Formula & Space group & Case & Theory & Result \\
\hline
monoclinic ordered Sn0.5Ge0.5O2 & P21/c, #14 & -0.8% biaxial strain in the (001) plane & DFT (PBEsol) & lattice constant a 4.869 Å; lattice constant b 4.871 Å; lattice constant c 4.961 Å; density 7.220 g/cm³; mean distance to the nearest neighbour 1.915 Å; shortest distance from Ge to its first shell of neighbours 1.852 Å \\
orthorhombic ordered W0.5Mo0.5RuCo2 & Amm2, #38 & +3% biaxial strain in the (001) plane & DFT (PBEsol) & lattice constant a 4.263 Å; lattice constant b 5.337 Å; lattice constant c 8.800 Å; density 11.91 g/cm³; mean distance to the nearest neighbour 2.511 Å; shortest distance from Co to its first shell of neighbours 2.499 Å \\
rhombohedral Ni4AuCuSn2 & R-3m, #166 & - & DFT-LDA & lattice constant a 4.194 Å; lattice constant c 20.76 Å; density 11.54 g/cm³; mean distance to the nearest neighbour 2.509 Å; shortest distance from Au to its first shell of neighbours 2.614 Å; longest distance from Au to its first shell of neighbours 2.991 Å \\
monoclinic ordered YScAl0.5In0.5N3 & P2/m, #10 & - & r2SCAN meta-GGA & lattice constant a 5.677 Å; lattice constant b 3.296 Å; lattice constant c 7.912 Å; density 5.537 g/cm³; mean distance to the nearest neighbour 2.265 Å; β of the conventional cell 90.28 ° \\